Computed values

cubic RaPo (Fm-3m) / DFT-r2SCAN / ΔHf -1.8 eV per atom
trigonal ordered Ta0.75Nb0.25Te2 (P-3m1) / r2SCAN+D4 (remark: the magnetic order is undecided) / net spin moment 0.0 Bohr magnetons per atom
hexagonal Ta2IrAl3 (P6_3/mmc) / DFT-r2SCAN / ΔHf -0.7 eV per atom
orthorhombic CsIrTaO6(010) slab (Imma) / DFT-r2SCAN / surface energy γ 0.9 J/m^2